First-principles data

| Crystal | Symmetry | System | Method | Remark | Result |
|---|---|---|---|---|---|
| silicon carbide | P6_3mc | He occupying an interstitial site at a (3,1)-type single Shockley fault lying in the (0001) plane, 4H polytype, Zhdanov symbol read towards the Si-terminated face, charge state q = 0 | PBEsol on rescaled r2SCAN geometries (VASP) | not checked against measurements | E_seg at the lowest-energy site in or beside the fault (negative means bound) -0.009 eV |
| ruthenium metal | P6_3/mmc | indium on the ruthenium sublattice at the γus configuration for (0001) slip by 1/3[1-100] | PBEsol on r2SCAN geometries | not checked against measurements; the reference site may not be converged | segregation energy at the site closest to the fault plane (negative = bound) -0.843 eV |
| indium(III) nitride | P6_3mc | substitutional Si solute on the In site at the (0001) growth fault (I1), net charge +1 e | PBEsol on r2SCAN geometries | not checked against measurements | dopant segregation energy at the site closest to the fault plane, taken from the side of the polar fault with the lower dopant energy, negative values meaning segregation is favored 0.026 eV; dopant segregation energy at the most favorable site near the fault, taken from the side of the polar fault with the lower dopant energy, negative values meaning segregation is favored 0.006 eV |
| ZnO | P63mc | Sb on O's site at the inversion domain boundary of the type IDB* on (10-10), charge -1 | PBEsol on r2SCAN geometries | not checked against measurements | segregation energy at the site closest to the fault plane (negative = bound) 0.091 eV; ΔE_seg (most favorable site near the fault, negative = segregation favored) -0.047 eV |
| platinum | Fm-3m | manganese on a platinum site at a coherent twin boundary (CTB) on (111) | r²SCAN | not checked against measurements | segregation energy at the site closest to the fault plane (negative = bound) 0.036 eV; ΔE_seg (most favorable site near the fault, negative = segregation favored) -0.025 eV |
| copper | Fm-3m | calcium on the copper sublattice at the γus configuration for (111) slip by 1/6[11-2] | PBEsol on r2SCAN geometries | not checked against measurements | segregation energy at the site closest to the fault plane (negative = bound) -0.200 eV |
| carbon | Fd-3m | sulfur replacing carbon at the intrinsic stacking fault on the (111) plane, net charge 0 e | r2SCAN (VASP) | not checked against measurements; a lower structure may be missing | segregation energy at the site closest to the fault plane (negative = bound) -0.578 eV; Δγ per 1% of sites (dilute random solution estimate) -26.9 mJ/m² |
| ruthenium aluminide | Pm-3m | substitutional Mg on the Al sublattice at an anti-phase boundary on (110), 1/2[1-11] translation, with the structure then moved off ideal parallel to the fault plane | RPBE on r2SCAN geometries | not checked against measurements | segregation energy at the site closest to the fault plane (negative = bound) -0.408 eV |